First-principles data

half-monolayer (2×1) phase of O in triply coordinated sites on Mo(110), surface O atom (bonded to 3 Mo, and to Ta of the adsorbate; 0.1 Å above the adsorbate-free surface's top heavy atom; one of 2 alike) beside reacted TaCl5 (split into Cl4Ta (on Mo and O) and Cl (on Mo)), surface coverage 0.89 nm⁻²; r2SCAN+rVV10 (remark: other products may be lower); shortest bond length O-Mo: 2.04 Å; longest bond length O-Mo: 2.19 Å; bond length O-Ta (to the adsorbate): 2.00 Å